Calculated properties

Compound, System, Functional, C_Q(⁷⁵As) [MHz], net spin within the atom's Voronoi cell [electrons]
zinc-blende GaAs, "As antisite on the Ga site neighboring substitutional Te on the As site (AsGa–TeAs), charge 0, spin 1/2, about C3v symmetry, nucleus: As with 3 As at 2.51 Å, part of the defect and with the most spin", PBEsol on HSE06 geometries, -171, 0.284